compound & space group & system & method & remark & result \\
\hline
rhombohedral Cd$_2$SSe & R3m & - & DFT-PBEsol & - & lattice constant a 4.212 angstrom; unit-cell parameter c 20.68 angstrom; theoretical density 5.267 g/cm^3; average nearest-neighbour interatomic distance 2.553 angstrom; mean nearest-neighbour (NN) distance of sulfur for a coordination number of 4 2.545 angstrom \\
trigonal PdTeSe (11$\bar{2}$0) surface & P3m1 & film thickness 3.9 Å & r²SCAN+rVV10 & - & calculated direct band gap 1.009 eV \\
tetragonal Nb$_2$ZrCN$_2$ (001) surface & I4/mmm & film thickness 6.7 Å & DFT-PBE & doubtful: it includes the strain energy of another functional's geometry & surface energy γ 1.2 J m⁻² \\
CrPtSe4 & P-3m1 & Sb substituting for Se (next to 3 Cr), 1 in 16 & vdW-DF2 & - & N(E) within ~0.4 eV of E$_F$ 0.308 states/eV per atom; spin polarisation of the electronic states near the Fermi level 25.35 %; net spin magnetic moment per cell 9.859 Bohr magnetons; max. atomic spin moment m$_s$ 2.862 Bohr magnetons \\
monoclinic GaIn$_2$AlN$_4$ & Cm & - & GFN1-xTB (tight binding) & - & atomic volume 15 Å³ per atom \\
Sb2Se2Te & R3m & sheet, 2 layers & HSE06@PBE & doubtful & valence band maximum below the vacuum level 4.6 eV \\
α-Ge$_3$N$_4$ & - & neutral point defect $\mathrm{V_{N}}$ (site 2 of 4), N-rich environment, 28 atoms per supercell & DFT-PBEsol & - & formation energy 2.8 eV \\
hexagonal WN$_2$ (11$\bar{2}$0) surface & P6$_3$/mmc & film thickness 4.4 Å & DFT-PBE & - & average nearest-neighbour interatomic distance 1.541 angstrom; extent of the slab's atomic coordinates along the surface normal 2.909 angstrom; shortest interatomic distance 1.313 angstrom \\